First-principles data

formula; space group; functional; calculated energy gap [eV]
Tl2(C3H6)(B12H12); P3; HSE06; 5.38
Zr3I4Br2; Cm; vdW-DF-cx; 0.47
Mg3HfPd4; Im-3m; PBEsol; 0.00
Ba2CaTaO5(OH); Cm, monoclinic; HSE06; 5.60
KIBr2Cl2; I4cm; DD-r²SCANH with spin-orbit coupling; 3.61
La2NiPdI (lanthanum nickel palladium iodide); Cm, monoclinic; r²SCAN; 0.00
C14 CaMg2; -; PBE; 0.00
cesium bromodiiodide; R3m, rhombohedral; HSE06; 2.62
intermetallic LaIr; Pnma, orthorhombic; r²SCAN; 0.00
KB2F7; C2, monoclinic; r²SCAN+rVV10; 8.73
intermetallic ZrPtAl; Pnma, orthorhombic; r²SCAN; 0.00
intermetallic Ba4HgSn6; P-6m2, hexagonal; r²SCAN+rVV10; 0.00
intermetallic Zr5Co3Cu; I4mm, tetragonal; r²SCAN; 0.00
Li2PbSnS4; I-42m; HSE06; 2.89
Mg3SbCl3; Pm-3m; HSE06; 2.56
CaGeN2; I-42d; HSE06; 4.03